DFT results

DFT-r2SCAN gives a V3S4(0001) slab (space group P6_3/m) (t_film = 8.0 Å) an average nearest-neighbour interatomic distance of 2.270 Å, a film thickness (nucleus to nucleus) of 7.170 Å and a shortest nearest-neighbor distance of 2.169 Å.
DFT-PBEsol predicts that a MgCdZnO3(010) slab (space group Cm) (t_film = 10.0 Å) has an average nearest-neighbour interatomic distance of 1.962 Å, a film thickness (nucleus to nucleus) of 8.477 Å and a shortest nearest-neighbor distance of 1.843 Å.
PBE+D3(BJ) gives a free-standing 2D crystal of Sb4S3Te3 (space group Cm) (1 monolayer) an average nearest-neighbour interatomic distance of 2.789 Å, a distance between the outermost atomic planes of 7.292 Å, a unit-cell edge length a of 4.050 Å and a unit-cell parameter b of 6.969 Å.
DFT-PBE predicts that the (010) surface of Ge2STe (space group Cm) (12.1 Å film) has an average nearest-neighbour interatomic distance of 2.528 Å, a film thickness (nucleus to nucleus) of 10.50 Å and a shortest nearest-neighbor distance of 2.376 Å.
DFT-r2SCAN gives a cubic Na2S(111) slab (t_film = 3.8 Å) an average nearest-neighbour interatomic distance of 2.804 Å, a film thickness (nucleus to nucleus) of 1.769 Å and a shortest nearest-neighbor distance of 2.804 Å.
PBE+D3(BJ) gives a free-standing 2D crystal of Tl2O (space group R-3m) (1 monolayer) an average nearest-neighbour interatomic distance of 2.560 Å, a distance between the outermost atomic planes of 3.066 Å and a unit-cell edge length a of 3.551 Å.
DFT-r2SCAN gives a CsCd4As3(11-20) slab (space group R-3m) (t_film = 11.2 Å) an average nearest-neighbour interatomic distance of 2.792 Å, a film thickness (nucleus to nucleus) of 10.00 Å and a shortest nearest-neighbor distance of 2.586 Å.
r2SCAN+D3(BJ) gives a free-standing 2D crystal of In5GaSe4S2 (space group Cm) (2 ML) an average nearest-neighbour interatomic distance of 2.550 Å, a distance between the outermost atomic planes of 13.73 Å and a mean layer spacing of 8.346 Å.
DFT-PBE gives a cubic ScN(001) slab (t_film = 13.6 Å) an average nearest-neighbour interatomic distance of 2.216 Å, a film thickness (nucleus to nucleus) of 11.20 Å and a shortest nearest-neighbor distance of 2.185 Å.
DFT-PBEsol gives a vacancy-ordered double perovskite Rb2PdCl6(111) slab (space group Fm-3m) (t_film = 22.7 Å) an average nearest-neighbour interatomic distance of 2.568 Å, a film thickness (nucleus to nucleus) of 19.81 Å and a shortest nearest-neighbor distance of 2.316 Å.
DFT-PBEsol predicts that a tetragonal SnP(110) slab (t_film = 5.4 Å) has an average nearest-neighbour interatomic distance of 2.640 Å, a film thickness (nucleus to nucleus) of 3.022 Å and a shortest nearest-neighbor distance of 2.640 Å.
DFT-PBEsol gives a PtGe2(010) slab (space group Pnnm) (t_film = 6.2 Å) an average nearest-neighbour interatomic distance of 2.466 Å, a film thickness (nucleus to nucleus) of 4.610 Å and a shortest nearest-neighbor distance of 2.465 Å.
DFT-PBE predicts that a (010) film of WRe (about 9 Å thick ({110} on the underlying cubic axes), with Mo for the outermost Re) has an average nearest-neighbour interatomic distance of 2.680 Å, a distance between the outermost atomic planes of 6.733 Å and a first-neighbor distance from a substitutional site to the film's host atoms of 2.691 Å.
DFT-PBEsol predicts that a (10-10) thin film of Sc2Al (roughly 13 Å in thickness, outermost Sc sites occupied by Zr) has an average nearest-neighbour interatomic distance of 2.841 Å, a distance between the outermost atomic planes of 11.09 Å and a first-neighbor distance from a substitutional site to the film's host atoms of 2.725 Å.
PBE+D3(BJ) gives a sheet of SiP2 (space group Pbam) (2 layers) an average nearest-neighbour interatomic distance of 2.259 Å, a distance between the outermost atomic planes of 12.58 Å and a mean layer spacing of 6.908 Å.
DFT-PBEsol predicts that the (0001) surface of ScZn3 (space group P63/mmc) (6.5 Å film) has an average nearest-neighbour interatomic distance of 2.697 Å, a film thickness (nucleus to nucleus) of 4.555 Å and a shortest nearest-neighbor distance of 2.646 Å.
r2SCAN+D3(BJ) gives a free-standing 2D crystal of MoW2S6 (space group Cm) (2 ML) an average nearest-neighbour interatomic distance of 2.403 Å, a distance between the outermost atomic planes of 9.319 Å and a mean layer spacing of 6.203 Å.
DFT-PBE gives a ZnSe(110) slab (t_film = 14.2 Å) an average nearest-neighbour interatomic distance of 2.448 Å, a film thickness (nucleus to nucleus) of 12.48 Å and a shortest nearest-neighbor distance of 2.412 Å.
DFT-r2SCAN predicts that a GaAlAs2(11-20) slab (space group R3m) (t_film = 8.0 Å) has an average nearest-neighbour interatomic distance of 2.432 Å, a film thickness (nucleus to nucleus) of 6.510 Å and a shortest nearest-neighbor distance of 2.419 Å.
DFT-PBEsol predicts that a Ge2SiC(11-20) slab (space group P3m1) (t_film = 7.0 Å) has an average nearest-neighbour interatomic distance of 2.080 Å, a film thickness (nucleus to nucleus) of 7.025 Å and a shortest nearest-neighbor distance of 1.770 Å.
DFT-PBEsol predicts that a GaTa4Se8(001) slab (space group F-43m) (t_film = 10.3 Å) has an average nearest-neighbour interatomic distance of 2.484 Å, a film thickness (nucleus to nucleus) of 8.175 Å and a shortest nearest-neighbor distance of 2.437 Å.
DFT-PBEsol gives the (110) surface of θ-Al2O3 (space group C2/m) (11.3 Å film) an average nearest-neighbour interatomic distance of 1.759 Å, a film thickness (nucleus to nucleus) of 10.50 Å and a shortest nearest-neighbor distance of 1.666 Å.
DFT-PBE gives a pyrite-type IrTe2(001) slab (t_film = 13.1 Å) an average nearest-neighbour interatomic distance of 2.644 Å, a film thickness (nucleus to nucleus) of 11.59 Å and a shortest nearest-neighbor distance of 2.590 Å.
DFT-PBEsol predicts that a NbV2Si6(001) slab (space group C222) (t_film = 19.2 Å) has an average nearest-neighbour interatomic distance of 2.484 Å, a film thickness (nucleus to nucleus) of 17.28 Å and a shortest nearest-neighbor distance of 2.424 Å.
DFT-PBEsol predicts that a (110) thin film of AlP (roughly 10 Å in thickness, outermost P sites occupied by Sb) has an average nearest-neighbour interatomic distance of 2.389 Å, a distance between the outermost atomic planes of 8.961 Å and a first-neighbor distance from a substitutional site to the film's host atoms of 2.564 Å.
DFT-PBE predicts that a Pt2GeSi(100) slab (space group Pmn2_1) (t_film = 3.7 Å) has an average nearest-neighbour interatomic distance of 2.457 Å, a film thickness (nucleus to nucleus) of 2.993 Å and a shortest nearest-neighbor distance of 2.416 Å.
DFT-PBE gives a ZnSiN2(11-20) slab (space group P3m1) (t_film = 9.2 Å) an average nearest-neighbour interatomic distance of 1.778 Å, a film thickness (nucleus to nucleus) of 8.363 Å and a shortest nearest-neighbor distance of 1.648 Å.
DFT-PBEsol gives the (110) surface of NbFeCoSi (space group F-43m) (6.2 Å film) an average nearest-neighbour interatomic distance of 2.426 Å, a film thickness (nucleus to nucleus) of 4.266 Å and a shortest nearest-neighbor distance of 2.360 Å.
DFT-PBE gives a Mg2ZnPd(110) slab (space group Fm-3m) (t_film = 4.6 Å) an average nearest-neighbour interatomic distance of 2.708 Å, a film thickness (nucleus to nucleus) of 2.723 Å and a shortest nearest-neighbor distance of 2.684 Å.
DFT-PBEsol predicts that an InTe(101) slab (space group I4/mcm) (t_film = 8.1 Å) has an average nearest-neighbour interatomic distance of 2.872 Å, a film thickness (nucleus to nucleus) of 6.230 Å and a shortest nearest-neighbor distance of 2.658 Å.
DFT-PBEsol gives a W3Mo2(010) slab (space group Fmmm) (t_film = 6.7 Å) an average nearest-neighbour interatomic distance of 2.659 Å, a film thickness (nucleus to nucleus) of 4.314 Å and a shortest nearest-neighbor distance of 2.648 Å.
DFT-r2SCAN predicts that a SrCl2(100) slab (space group Pnnm) (t_film = 16.5 Å) has an average nearest-neighbour interatomic distance of 2.866 Å, a film thickness (nucleus to nucleus) of 15.37 Å and a shortest nearest-neighbor distance of 2.811 Å.